First-principles data

| formula | symmetry | case | theory | remark | result |
|---|---|---|---|---|---|
| IrBiO₄ (iridium bismuth oxide) | - | slab cut parallel to the (001) plane, slab thickness of about 7 Å, surface indexed in the ordered cell | DFT (r2SCAN) | - | E_vac − E_F 5.37 eV |
| MgZn₃SSe₃ | P3m1, trigonal | point defect V_Zn× (next to 4 Se), 32-atom supercell | hybrid DFT (HSE06) | - | calculated maximum gap around the Fermi energy 2.542 eV; calculated E_LUMO − E_HOMO 0.000 eV |
| MgCuZn₂Se₄ (magnesium copper zinc selenide) | I-42m, tetragonal | - | DFT (PBEsol) | - | bulk modulus 62 GPa |
| InAlAs₂ (indium aluminum arsenide) | P3m1, trigonal | (11-20) facet, 8.3 Å thick film | DFT (r2SCAN) | - | calculated direct gap E_g,dir 1.859 eV |
| K₂Y₂Si₂SeS₇ | P1, triclinic | - | DFT (r2SCAN) | doubtful | m_h* (harmonic average over directions) 1.063 m0 |
| Mg₃RhIn₃ intermetallic | P6₃/mmc, hexagonal | point defect Zn_In, 1 of 12 replaced | optPBE-vdW | - | substitutional energy 0.17 eV |
| Pt₂PdGe₄ (platinum palladium germanide) | R-3m, rhombohedral | - | SevenNet-0 (machine-learned potential) | - | volume 18.2 Å^3/atom |
| Hf₄Ni₄Al₂SbAs | I-4, tetragonal | - | hybrid DFT (HSE06) | - | volume 17.3 Å^3/atom |